Simulation summary

Compound, Case, Functional, Remark, Result
clean W(110), "reaction Ru(tmm)(CO)3 → C7H5O3Ru* + H* (by C-H scission; Ru(tmm)(CO)3 = tricarbonyl(trimethylenemethane)ruthenium) at a full inhibitor layer of butanal (bound by butanal → C4H7O* + ½ H2; 4.0 per nm²), less one molecule per cell,, surface cell area 1.48 nm², p = 10 Pa", transition-state theory on r2SCAN+rVV10, "not checked against measurements; from a constrained structure, not a true saddle; no path to this product was searched; the inhibitors move aside, over an unknown barrier; the top may be a constrained point on the way into the layer; with estimated vibrations", "log10(r_net / s⁻¹) per site at 150 °C, competing reactions neglected -4.6; log10(r_net / s⁻¹) per site at 250 °C, competing reactions neglected -4.4; log10(r_net / s⁻¹) per site at 350 °C, competing reactions neglected -4.2"
bare Ru(0001), "reaction C8H20NSi* + H2O → SiMe2(nBu)(NMe2) + OH* at a full inhibitor layer of butyl(dimethylamino)dimethylsilane (bound by SiMe2(nBu)(NMe2) → SiC8H20N* + ½ H2; 1.9 per nm²), 1.57 nm² cell, gas at 10 Pa", transition-state theory on r2SCAN+rVV10, this method missed its lab check on layers' densities and losses; the loss may only thin the layer, "log10(r_net / s⁻¹) per site at 150 °C, competing reactions neglected -3.8; log10(r_net / s⁻¹) per site at 250 °C, competing reactions neglected -2.7; log10(r_net / s⁻¹) per site at 350 °C, competing reactions neglected -1.9; log10(r_net / s⁻¹) per site at 450 °C, competing reactions neglected -1.4"
amorphous SiO2 with 4.1 OH per nm², "reaction [C2H3O2]* + Mo(MeCp)(CO)2(NO) → [C2H3O2]Mo(MeCp)(CO)(NO)* + CO (Mo(MeCp)(CO)2(NO) = dicarbonyl(methylcyclopentadienyl)(nitrosyl)molybdenum) at a full inhibitor layer of acetic acid (bound by AcOH + OH* → C2H3O2* + H2O; 3.4 per nm²), less one molecule per cell,, 1.45 nm² cell, gas at 10 Pa", transition-state theory on HSE06-D3(BJ)//r2SCAN+rVV10, "not checked against measurements; from a constrained structure, not a true saddle; one patch of a glass that a learned potential made; the separated products may be too high; the slab has a lower form; with estimated vibrations", "log10(r_net / s⁻¹) per site at 150 °C, competing reactions neglected -12.3; log10(r_net / s⁻¹) per site at 250 °C, competing reactions neglected -10.2; log10(r_net / s⁻¹) per site at 350 °C, competing reactions neglected -8.8"
"TiN(111), with a full layer of O in the places of the next N, and H on one O in three, carrying the product of O-H* + Ru(dmbd)(CO)3 → O-Ru(CO)3(dmbd·H)*", "reaction Ru(CO)3(dmbd·H)* + H2 → RuH(CO)3(dmbd·H)* + H* (with that H on an atom that held the fragment), surface cell area 0.93 nm², p = 10 Pa", transition-state theory on rev-vdW-DF2//r2SCAN+rVV10, "not checked against measurements; includes a rearrangement of the surface; the product can fall back, so it assumes a further step that takes 1 s; with estimated vibrations", "log10(r_net / s⁻¹) per site at 150 °C, competing reactions neglected -6.7; log10(r_net / s⁻¹) per site at 250 °C, competing reactions neglected -7.4; log10(r_net / s⁻¹) per site at 350 °C, competing reactions neglected -7.9; log10(r_net / s⁻¹) per site at 450 °C, competing reactions neglected -8.3"
amine-functionalized monoclinic HfO2(001) bearing 3.8 bridging NH2 and 3.8 bridging OH groups per square nanometer, "reaction [C6H6N]* + MoO2Cl2 → Cl* + [C6H6N]MoO2Cl at a full inhibitor layer of aniline (bound by aniline + NH2* → C6H6N* + NH3; 3.8 per nm²), surface cell area 1.06 nm², p = 10 Pa", transition-state theory on optB88-vdW//r2SCAN+rVV10, not checked against measurements; an unconfirmed saddle; the slab has a lower form; with estimated vibrations, "log10(r_net / s⁻¹) per site at 250 °C, competing reactions neglected -6.6; log10(r_net / s⁻¹) per site at 400 °C, competing reactions neglected -5.3; log10(r_net / s⁻¹) per site at 550 °C, competing reactions neglected -4.4"
bare Cu(111), "reaction AlEt3 → AlEt2* + Et* (AlEt3 = triethylaluminium) at a full inhibitor layer of butanethiol (bound by BuSH → C4H9S* + ½ H2; 6.1 per nm²), 1.48 nm² cell, gas at 10 Pa", transition-state theory on r2SCAN+rVV10, "not checked against measurements; a higher saddle may lie on the way; a surface atom is drawn up, over an unknown barrier; an inhibitor lifts off the surface, over an unknown barrier; from a constrained structure, not a true saddle; includes a rearrangement of the surface; the inhibitors move aside, over an unknown barrier; the product can fall back, so it assumes a further step that takes 1 s; the top may be a constrained point on the way into the layer; with estimated vibrations", "log10(r_net / s⁻¹) per site at 150 °C, competing reactions neglected -36.4; log10(r_net / s⁻¹) per site at 250 °C, competing reactions neglected -32.0; log10(r_net / s⁻¹) per site at 350 °C, competing reactions neglected -29.0"
"hydroxylated hexagonal La2O3(0001), with 10.0 OH per nm²", "reaction Ru(dmbd)(CO)3 → Ru(dmbd)(CO)2* + CO (Ru(dmbd)(CO)3 = tricarbonyl(2,3-dimethylbutadiene)ruthenium), 1.20 nm² cell, gas at 10 Pa", transition-state theory on optB88-vdW//r2SCAN+rVV10, "r2SCAN+rVV10 missed its lab check on sticking probabilities; a lower path may exist; the slab has a lower form; the surface has many forms, and lower ones may exist", "log10(r_net / s⁻¹) per site at 150 °C, competing reactions neglected -7.7; log10(r_net / s⁻¹) per site at 250 °C, competing reactions neglected -6.5; log10(r_net / s⁻¹) per site at 350 °C, competing reactions neglected -5.7; log10(r_net / s⁻¹) per site at 450 °C, competing reactions neglected -5.1"
clean Ir(111), "reaction HfCl4 → HfCl3* + Cl* at a full inhibitor layer of aniline (bound by aniline → aniline*; 1.3 per nm²), surface cell area 1.59 nm², p = 10 Pa", transition-state theory on optB88-vdW//r2SCAN+rVV10, "not checked against measurements; the product can fall back, so it assumes a further step that takes 1 s; with estimated vibrations", "log10(r_net / s⁻¹) per site at 150 °C, competing reactions neglected 1.2; log10(r_net / s⁻¹) per site at 250 °C, competing reactions neglected 1.1; log10(r_net / s⁻¹) per site at 350 °C, competing reactions neglected 1.1"
"amorphous Al2O3 with 7.2 OH per nm², carrying the product of O-H* + MoOF4 → O-MoOF3* + HF", "reaction MoOF3* + H2 → MoHOF2* + HF, surface cell area 1.11 nm², p = 10 Pa", transition-state theory on HSE06-D3(BJ)//r2SCAN+rVV10, not checked against measurements; a lower path may exist; one patch of a glass that a learned potential made; the slab has a lower form, "log10(r_net / s⁻¹) per site at 150 °C, competing reactions neglected -12.5; log10(r_net / s⁻¹) per site at 250 °C, competing reactions neglected -9.7; log10(r_net / s⁻¹) per site at 350 °C, competing reactions neglected -7.7; log10(r_net / s⁻¹) per site at 450 °C, competing reactions neglected -6.3"
clean Mo(110), "reaction Si(OH)(OtBu)3 → Si(OH)(OtBu)2* + OtBu* (Si(OH)(OtBu)3 = tris(tert-butoxy)(hydroxy)silane) at a full inhibitor layer of butanethiol (bound by BuSH → C4H9S* + ½ H2; 5.9 per nm²), less one molecule per cell,, surface cell area 1.54 nm², p = 10 Pa", transition-state theory on rev-vdW-DF2//r2SCAN+rVV10, "not checked against measurements; a structure isn't fully relaxed; a surface atom is drawn up, over an unknown barrier; from a constrained structure, not a true saddle; the final products' energy is unknown; the inhibitors move aside, over an unknown barrier; with estimated vibrations", "log10(r_net / s⁻¹) per site at 150 °C, competing reactions neglected -98.2; log10(r_net / s⁻¹) per site at 250 °C, competing reactions neglected -80.2; log10(r_net / s⁻¹) per site at 350 °C, competing reactions neglected -67.9"
"H-capped silicon (100)-(2×1) surface, one H on each atom of the dimers", "reaction Ru(acac)2(CO)2 → Ru(acac)(CO)2* + acac* (opening one of the surface's Si-Si bonds; Ru(acac)2(CO)2 = bis(acetylacetonato)dicarbonylruthenium), surface cell area 2.36 nm², p = 10 Pa", transition-state theory on r2SCAN+rVV10, "this method missed its lab check on sticking probabilities; a higher saddle may lie on the way; a lower path may exist; other bonds change too; the product can fall back, so it assumes a further step that takes 1 s; the saddle may be that of another motion; with estimated vibrations", "log10(r_net / s⁻¹) per site at 150 °C, competing reactions neglected -20.6; log10(r_net / s⁻¹) per site at 250 °C, competing reactions neglected -19.5; log10(r_net / s⁻¹) per site at 350 °C, competing reactions neglected -18.8; log10(r_net / s⁻¹) per site at 450 °C, competing reactions neglected -18.2"
amorphous Si3N4 with 4.3 NH2 and 4.3 NH per nm², "reaction Si(NCO)4 → SiC4N4O4* (in which the surface's Si-N bond parts), 1.16 nm² cell, gas at 10 Pa", transition-state theory on ωB97M-V//r2SCAN+rVV10, "r2SCAN+rVV10 missed its lab check on sticking probabilities; its edge-sharing tetrahedra may be unusually reactive; one patch of a glass that a learned potential made; the adsorbed and transition states count from slightly different forms of the surface; the product can fall back, so it assumes a further step that takes 1 s; the reference surface relaxed to a lower form; the slab has a lower form; the surface rearranged as it relaxed; with estimated vibrations", "log10(r_net / s⁻¹) per site at 150 °C, competing reactions neglected -2.8; log10(r_net / s⁻¹) per site at 250 °C, competing reactions neglected -3.1; log10(r_net / s⁻¹) per site at 350 °C, competing reactions neglected -3.3; log10(r_net / s⁻¹) per site at 450 °C, competing reactions neglected -3.7"